DFT results

orthorhombic VIr$_2$Al$_8$ (space group Immm, orthorhombic), (001) slab, 5.5-Å-thick slab | LDA | work function φ: 4.45 eV
TiTa2Nb6 (space group C2/m), (001) surface, 20.1 Å film | HSE06 | work function φ: 3.86 eV